Computed values

With PBE, we obtain for NaAlS2 [P3m1] a calculated bandgap of 0.68 eV.